an O vacancy near the interface of amorphous Al2O3 on monolayer MoS2, 2.1 Å into the amorphous Al2O3 from interface 1, at a site bonded to 3 Al by r2SCAN+rVV10 (remark: one site in one model; shallow levels aren't counted; a nearby site is lower; a lower state of another sort isn't counted; includes a wider rearrangement of the stack; a lower structure may be missing) => most stable charge state for EF at the valence band maximum of monolayer MoS2 2 e, energetically most favourable defect charge with the Fermi level at the CB edge of a single MoS2 layer 0.00 e